When Fe2Pd7 (space group Fmmm) (AFM stacking of FM (100) layers) is calculated with GGA-PBEsol, the magnetic moment is 0.00 μ_B/atom.

We ran GGA-PBEsol on gadolinium copper oxide (Gd2CuO4) (space group I4/mmm) and found that its ΔEf is -2.75 eV/atom.

When Ba2HfZrSb4 (space group P2/m) is calculated with GGA-PBEsol, the ΔEf is -0.79 eV/atom.

When FeCo2Ni (space group P4/mmm) is calculated with r²SCAN-L (remark: doubtful: it includes the strain energy of another functional's geometry), the ΔEf is -0.03 eV/atom.